amorphous InGaZnO4, O atom (neighbours Ga at 1.85 Å (which has 4 O), Ga at 1.86 Å (3 O), Zn at 1.98 Å (4 O); 2.42 Å from the defect) at an O vacancy (charge +1; the missing O was bonded to 2 Ga and 2 Zn; nearest metals Ga at 1.6 Å, Zn at 1.9 Å, Zn at 2.4 Å, Ga at 2.4 Å and Zn at 3.5 Å) by LAK on r2SCAN geometries (remark: a learned potential made the glass; this form is never the stable one in HSE06) => s-orbital spin population in the atom's PAW sphere 0.005 electrons, p spin population ρp inside the atom's PAW sphere 0.055 electrons
amorphous In-Ga-Zn-O (In:Ga:Zn = 3:2:1), O atom (bonded to 3 In and 1 Ga at 1.85 to 2.32 Å), pristine structure from quench run 2 by HSE06 on r2SCAN geometries (remark: such values missed their lab check; a learned potential made the glass; the sign means little, as η is near 1) => oxygen-17 quadrupolar coupling C_Q -2.72 MHz
the reaction Mo(NH2)I* → Mo(NH2)* + I* on Mo/N-terminated β-Mo2N(001) by optB88-vdW//rev-vdW-DF2 (remark: this method puts whole depositions too far uphill; the program warned about an electronic state) => reaction energy at infinite separation of the adsorbed species 0.24 eV
zinc-blende AlP (F-43m), interstitial B by r2SCAN meta-GGA (remark: the spin is unsure; a lower state may be missing) => no. of unpaired electrons for defect charge +3 0.0, no. of unpaired electrons for defect charge +2 1, no. of unpaired electrons for defect charge +1 0.0, no. of unpaired electrons for defect charge 0 1, B local moment for q = +2 (PAW sphere) 0.30 Bohr magnetons, B local moment for q = 0 (PAW sphere) 0.27 Bohr magnetons